When LaLu2Cu (P4mm) is calculated with HSE12s, the theoretical E_gap is 0.0 eV.
We ran LDA on Mg2BaSeS2 (Immm) (-1.5% uniaxial deformation along [001]) and found that its theoretical E_gap is 1.5 eV.
When W3Zr2N5 (P-6m2) is calculated with LDA, the theoretical E_gap is 0.0 eV.
When NbYO4 (P2/c) (at 5 GPa) is calculated with AM05, the theoretical E_gap is 3.4 eV. In experiments on NbYO4 (C2/c) at ambient pressure, the optical gap is 4.4 eV (luminescence excitation spectrum).